low-density amorphous structure of InGaZnO$_4$ at 5.24 grams per cubic centimetre, Zn atom (bonded to 5 O; to 4 O without the defect; 3.94 Å from the defect) at interstitial H (charge -1; as a hydroxyl; nearest metals In at 2.6 Å, In at 2.6 Å, Ga at 2.7 Å, Ga at 2.8 Å and In at 2.8 Å) | r2SCAN meta-GGA (remark: such values missed their lab check; a learned potential made the glass; metals trap two of the electrons, and in HSE06 such forms are almost never as stable as charge +1) | quadrupole coupling C_Q of ⁶⁷Zn: 31.6 MHz | field-gradient asymmetry η: 0.25
Cu interstitial in a-ZrSiO$_4$, lowest-energy site per supercell, averaged over supercells | DD-PBE0 on r²SCAN geometries (remark: not checked against measurements; a learned potential made the glass) | transition level above valence band (+2/+1): 3.10 eV
gaseous ReI2, name: rhenium diiodide | PBE0-D3(BJ)//ωB97X-D3(BJ) (remark: not checked against measurements) | vertical ionization energy: 8.37 eV | adiabatic ionization energy: 8.33 eV | adiabatic electron affinity: 2.17 eV
C (Fd-3m), twin lamella three spacings thick on (111), both faces together, repeated every 49 Å | HSE06 on r²SCAN geometries (remark: not checked against measurements) | calculated band gap without the fault: 5.296 eV
Σ11 (332)[1-10] symmetric tilt grain boundary in CsCl-type RhAl | r2SCAN meta-GGA (remark: not checked against measurements) | work of separation: 3.29 J/m²
amorphous SiO$_2$ surface bearing 4.1 OH groups per nm², isopropanol adsorbed, lateral cell area: 1.45 nm² | HSE06-D3(BJ)//r²SCAN+rVV10 (remark: not checked against measurements; one patch of a glass that a learned potential made; the slab has a lower form) | molecular adsorption energy (negative if bound): -1.11 eV
Se–Se pair (neutral atoms, isolated), lowest state found, V(r)/(Z_1Z_2e²/4πε_0r) | scalar-relativistic r²SCAN (remark: not checked against measurements) | screening function (2 Å apart): -0.000415
HF-dosed hydroxylated m-HfO$_2$(001), 7.6 bridging OH/nm² before dosing and 0.9 HF/nm² adsorbed, lateral cell area of 1.05 nm² | HSE06//r²SCAN+rVV10 | shift of the vacuum level from the unmodified surface (against the potential deep in the slab): -0.29 eV
fluorinated β-Ga$_2$O$_3$ (010) surface with an F coverage of 11.6 nm⁻², reaction Ga* + F* + Si(CH3)3(OCH3)(g) → Ga(OCH3)* + SiF(CH3)3(g) at a top Ga atom (originally bonded to 3 F and 2 O), lateral cell area of 1.37 nm² | RPBE//r²SCAN+rVV10 (remark: not checked against measurements; the surface is metastable, as it has a lower form) | reaction energy of the ligand's uptake: -0.57 eV
elemental silicon (Si), $\mathrm{Co_{Si}}$ center | G₀W₀@r²SCAN + r²SCAN relaxation energies (remark: less sure for a partly filled d or f shell; not converged with the cell's size; not checked against measurements) | transition level above valence band (+1/0): 0.47 eV | transition level above valence band (0/-1): 1.09 eV; vs lab value: Si (Fd-3m): defect level above the valence band 0.41 eV (for Co, donor, substitutional), defect level above the valence band 0.39 eV (for Co, acceptor)
BuOH adsorbed on bare Cu(111), undissociated, 1.14 molecules/nm² | r²SCAN+rVV10 | shortest bond from adsorbate O to surface Cu: 2.17 Å | largest change in C-O bond length on adsorption: 0.021 Å | largest change in C-H bond length on adsorption: 0.011 Å
amorphous In-Ga mixed oxide with a molar In-to-Ga ratio of 1:1, Ga atom (bonded to 4 O; 3.79 Å from the defect) at interstitial H (charge +1; as a hydroxyl; nearest metals Ga at 2.4 Å, In at 2.6 Å, In at 2.6 Å, In at 2.9 Å and In at 3.2 Å) | r2SCAN meta-GGA (remark: not checked against measurements; a learned potential made the glass; without the cell's charged background, about 0.2 eV higher per unit of positive charge; with the core hole its sign may differ) | initial-state Ga 1s binding-energy shift (relative to its element's mean in the defect-free film): 0.46 eV | initial-state Ga 1s binding-energy shift (relative to the same atom without the defect): 0.03 eV